DFT results

At the GFN1-xTB (tight binding) level, a sheet of NbSe₂ (niobium diselenide) (-1.2% in-plane biaxial strain) shows a density of states N(E) averaged over approximately EF ± 0.2 eV of 1.635 states/eV per atom, a total energy per atom referenced to zero strain of 1.483 meV atom⁻¹ and a mean in-plane 2D stress (positive = tensile) of -0.516 N/m.